* amorphous form of InGaZnO$_{4}$, O atom (bonded to 1 In and 2 Ga; 3.37 Å from the defect) at interstitial H (charge -1; as a hydroxyl; nearest metals Zn at 2.2 Å, Ga at 2.2 Å, Ga at 2.6 Å, Zn at 2.8 Å and In at 3.1 Å): LAK on r²SCAN geometries (remark: such values missed their lab check; a learned potential made the glass; metals trap two of the electrons, and in HSE06 such forms are almost never as stable as charge +1; includes a lasting rearrangement of the glass) ¹⁷O quadrupolar coupling constant C_Q 4.45 MHz